Formula & Symmetry & Case & Theory & Remark & ²⁹Si isotropic hyperfine coupling constant [MHz] & ²⁹Si anisotropic HFCC A_aniso (A∥ = A_iso + 2A_aniso) [MHz] \\
\hline
diamond cubic Si & - & nickel-tin pair (Ni(i)–Sn(Si)), charge +1, spin 1/2, about Cs symmetry, nucleus: Si with 4 Si at 2.36 Å, 5.9 Å from the atom with the most spin, mean of 2 alike & PBEsol on HSE06 geometries & sensitive to the k-mesh; the isotropic part lacks core polarization & -4.04 & -2.15 \\
4H-SiC & P63mc & vanadium-on-silicon substitution neighboring a phosphorus-on-silicon substitution, 4H polytype, charge 0, spin 1, on the quasi-cubic site of Si and the quasi-cubic site of Si, about C1 symmetry, nucleus: Si with 4 C at 1.85 to 1.90 Å, 3.04 Å from the atom with the most spin & PBEsol on HSE06 geometries & the isotropic part lacks core polarization & -20.6 & -0.66 \\